First-principles data

formula; space group; system; method; remark; result
Al2AsSb; P-4m2; +1% biaxial strain in the (001) plane; PBEsol; -; "directional harmonic mean hole mass ⟨1/m_h*⟩⁻¹ 0.178 m₀; E_strain 1.375 meV per atom; average in-plane stress (tensile positive) 0.894 GPa"
In8Te2Se3S3; Pm; -; PBEsol+D3(BJ); -; directional harmonic mean hole mass ⟨1/m_h*⟩⁻¹ 0.152 m₀
h-boron nitride; -; at 3 GPa; LDA; doubtful; directional harmonic mean hole mass ⟨1/m_h*⟩⁻¹ 0.838 m₀
SnGe3Se4; Pm; -; r2SCAN; -; directional harmonic mean hole mass ⟨1/m_h*⟩⁻¹ 0.357 m₀
InBAlN3; Cm, no. 8; -; PBE; doubtful; directional harmonic mean hole mass ⟨1/m_h*⟩⁻¹ 1.212 m₀
ordered MoSSe0.75Te0.25; P3m1, no. 156; -; PBE+D3(BJ); doubtful: the gap is so narrow that the bands may be inverted; directional harmonic mean hole mass ⟨1/m_h*⟩⁻¹ 2.151 m₀
ordered SnS0.25Se0.75; Pm, no. 6; at 2 GPa; rev-vdW-DF2; -; directional harmonic mean hole mass ⟨1/m_h*⟩⁻¹ 0.165 m₀
antimony(III) iodide; P6_3, no. 173; -; GLLB-SC; -; directional harmonic mean hole mass ⟨1/m_h*⟩⁻¹ 2.964 m₀
ordered GaSe0.75S0.25; P3m1, no. 156; biaxially strained by -4.5% in the (0001) plane, cell otherwise fixed; LDA; -; directional harmonic mean hole mass ⟨1/m_h*⟩⁻¹ 0.326 m₀
CTi2O6; C2; -; LDA; doubtful; directional harmonic mean hole mass ⟨1/m_h*⟩⁻¹ 3.284 m₀
InSc2BN4; Cm; -; PBEsol; -; directional harmonic mean hole mass ⟨1/m_h*⟩⁻¹ 1.203 m₀
potassium lanthanum tin oxide KLaSn2O6; P4/mmm, no. 123; -; PBE; doubtful; directional harmonic mean hole mass ⟨1/m_h*⟩⁻¹ 2.161 m₀
Ca2Zn3Se2Te3; R3m, no. 160; -; PBEsol+U; -; directional harmonic mean hole mass ⟨1/m_h*⟩⁻¹ 0.455 m₀
Sc2AsPO8; I-4m2; -0.75% biaxial strain in the (001) plane; mBJ; -; directional harmonic mean hole mass ⟨1/m_h*⟩⁻¹ 3.711 m₀
TiSiC2; P3m1; +1.2% biaxial strain in the (0001) plane; RPBE; -; "directional harmonic mean hole mass ⟨1/m_h*⟩⁻¹ 0.406 m₀; E_strain 2.902 meV per atom; average in-plane stress (tensile positive) 3.501 GPa"
HgZn4S5; I-4m2; -; PBEsol; -; directional harmonic mean hole mass ⟨1/m_h*⟩⁻¹ 0.294 m₀
ordered Hf0.25Zr0.25Ti0.5S2; Cmm2, no. 35; -; GFN1-xTB (tight binding); doubtful: the gap is so narrow that the bands may be inverted; directional harmonic mean hole mass ⟨1/m_h*⟩⁻¹ 0.296 m₀
Y2TeO6; R-3; -; PBEsol; doubtful; directional harmonic mean hole mass ⟨1/m_h*⟩⁻¹ 5.284 m₀
delafossite copper indium oxide; -; -; WC; doubtful: the gap is so narrow that the bands may be inverted; directional harmonic mean hole mass ⟨1/m_h*⟩⁻¹ 2.586 m₀
gallium aluminum phosphide GaAl2P3; I-4m2, no. 119; biaxially strained by +2% in the (100) plane; rSCAN; -; "directional harmonic mean hole mass ⟨1/m_h*⟩⁻¹ 0.317 m₀; E_strain 9.490 meV per atom; average in-plane stress (tensile positive) 3.712 GPa"
GeZrO4; Cmmm; -; PBEsol; -; directional harmonic mean hole mass ⟨1/m_h*⟩⁻¹ 1.732 m₀
GeSi4C5; R3m; -; GFN1-xTB (tight binding); -; directional harmonic mean hole mass ⟨1/m_h*⟩⁻¹ 0.683 m₀
LiScO2; I41/amd; -; LDA (VWN); doubtful; directional harmonic mean hole mass ⟨1/m_h*⟩⁻¹ 1.364 m₀
cesium indium scandium hydride Cs2InScH6; Fm-3m, no. 225; fixed Cs2InAlH6 cell; PBEsol; -; directional harmonic mean hole mass ⟨1/m_h*⟩⁻¹ 0.504 m₀